Simulation summary

## MnAl<sub>2</sub>Se<sub>3</sub>S in P1, #1
r2SCAN meta-GGA results
stiffness coefficient c<sub>11</sub>: 58.2 GPa
stiffness coefficient c<sub>12</sub>: 27.1 GPa
stiffness coefficient c<sub>13</sub>: 34.7 GPa
stiffness coefficient c<sub>22</sub>: 57.7 GPa
stiffness coefficient c<sub>23</sub>: 34.4 GPa
stiffness coefficient c<sub>33</sub>: 60.4 GPa

## Nd<sub>2</sub>CoPtO<sub>6</sub> in P2<sub>1</sub>/c, #14
r2SCAN+U results
stiffness coefficient c<sub>44</sub>: 82.9 GPa
stiffness coefficient c<sub>55</sub>: 55.0 GPa
stiffness coefficient c<sub>66</sub>: 63.1 GPa
stiffness coefficient c<sub>15</sub>: -9.0 GPa
stiffness coefficient c<sub>25</sub>: -3.5 GPa
stiffness coefficient c<sub>35</sub>: 10.0 GPa

## Sr<sub>3</sub>Ga<sub>2</sub>P<sub>4</sub> in C2/c, #15
r2SCAN meta-GGA results
stiffness coefficient c<sub>44</sub>: 29.6 GPa
stiffness coefficient c<sub>55</sub>: 28.9 GPa
stiffness coefficient c<sub>66</sub>: 35.5 GPa
stiffness coefficient c<sub>15</sub>: -5.6 GPa
stiffness coefficient c<sub>25</sub>: -0.6 GPa
stiffness coefficient c<sub>35</sub>: 12.8 GPa

## Ca<sub>3</sub>Ru<sub>2</sub>Ge<sub>4</sub> in C2/m, #12
r2SCAN meta-GGA results
stiffness coefficient c<sub>44</sub>: 32.4 GPa
stiffness coefficient c<sub>55</sub>: 45.6 GPa
stiffness coefficient c<sub>66</sub>: 48.6 GPa
stiffness coefficient c<sub>15</sub>: 12.7 GPa
stiffness coefficient c<sub>25</sub>: -11.4 GPa
stiffness coefficient c<sub>35</sub>: -19.1 GPa

## Sr<sub>2</sub>PdCu<sub>3</sub>Ge<sub>4</sub> in P-4m2, #115
r2SCAN meta-GGA results
stiffness coefficient c<sub>11</sub>: 130 GPa
stiffness coefficient c<sub>12</sub>: 42.0 GPa
stiffness coefficient c<sub>13</sub>: 66.7 GPa
stiffness coefficient c<sub>33</sub>: 126 GPa
stiffness coefficient c<sub>44</sub>: 41.4 GPa
stiffness coefficient c<sub>66</sub>: 30.7 GPa

## W<sub>2</sub>NiP<sub>3</sub> in C2/m, #12
r2SCAN meta-GGA results
stiffness coefficient c<sub>46</sub>: -27.4 GPa

## Pd<sub>6</sub>AuIn<sub>8</sub> in R-3, #148
r2SCAN meta-GGA results
stiffness coefficient c<sub>15</sub>: -8.7 GPa

## MnPt<sub>5</sub> in P4/mmm, #123
r2SCAN meta-GGA results
stiffness coefficient c<sub>11</sub>: 381 GPa
stiffness coefficient c<sub>12</sub>: 140 GPa
stiffness coefficient c<sub>13</sub>: 192 GPa
stiffness coefficient c<sub>33</sub>: 315 GPa
stiffness coefficient c<sub>44</sub>: 71.0 GPa
stiffness coefficient c<sub>66</sub>: 45.3 GPa

## DyCr<sub>2</sub>Ge<sub>2</sub> in I4/mmm, #139
r2SCAN meta-GGA results
stiffness coefficient c<sub>11</sub>: 146 GPa
stiffness coefficient c<sub>12</sub>: 68.4 GPa
stiffness coefficient c<sub>13</sub>: 58.8 GPa
stiffness coefficient c<sub>33</sub>: 198 GPa
stiffness coefficient c<sub>44</sub>: 68.7 GPa
stiffness coefficient c<sub>66</sub>: 60.9 GPa

## MnRu<sub>6</sub>Ga<sub>5</sub> in Cmmm, #65
r2SCAN meta-GGA results
stiffness coefficient c<sub>44</sub>: 135 GPa
stiffness coefficient c<sub>55</sub>: 134 GPa
stiffness coefficient c<sub>66</sub>: 80.9 GPa

## Y<sub>5</sub>GaS<sub>4</sub> in I4/m, #87
r2SCAN meta-GGA results
stiffness coefficient c<sub>11</sub>: 186 GPa
stiffness coefficient c<sub>12</sub>: 41.8 GPa
stiffness coefficient c<sub>13</sub>: 25.4 GPa
stiffness coefficient c<sub>33</sub>: 212 GPa
stiffness coefficient c<sub>44</sub>: 40.3 GPa
stiffness coefficient c<sub>66</sub>: 56.3 GPa

## Ba7Ga4As9 in Pmmn
r2SCAN+rVV10 results
stiffness coefficient c<sub>44</sub>: 12.5 GPa
stiffness coefficient c<sub>55</sub>: 24.9 GPa
stiffness coefficient c<sub>66</sub>: 30.6 GPa

## ZnSe<sub>3</sub>O<sub>9</sub> in Cc, #9
r2SCAN meta-GGA results
stiffness coefficient c<sub>46</sub>: 3.0 GPa

## Y<sub>3</sub>Zn<sub>4</sub>Al<sub>2</sub> in C2/m, #12
r2SCAN meta-GGA results
stiffness coefficient c<sub>44</sub>: 63.7 GPa
stiffness coefficient c<sub>55</sub>: 39.8 GPa
stiffness coefficient c<sub>66</sub>: 60.5 GPa
stiffness coefficient c<sub>15</sub>: -15.7 GPa
stiffness coefficient c<sub>25</sub>: 5.8 GPa
stiffness coefficient c<sub>35</sub>: -18.0 GPa

## salesite basic copper iodate
r2SCAN+rVV10 results
stiffness coefficient c<sub>44</sub>: 22.0 GPa
stiffness coefficient c<sub>55</sub>: 20.9 GPa
stiffness coefficient c<sub>66</sub>: 39.3 GPa

## LaYRh<sub>4</sub>Ge<sub>4</sub> in P4/mmm, #123
r2SCAN meta-GGA results
stiffness coefficient c<sub>11</sub>: 217 GPa
stiffness coefficient c<sub>12</sub>: 100 GPa
stiffness coefficient c<sub>13</sub>: 96.1 GPa
stiffness coefficient c<sub>33</sub>: 178 GPa
stiffness coefficient c<sub>44</sub>: 74.6 GPa
stiffness coefficient c<sub>66</sub>: 97.8 GPa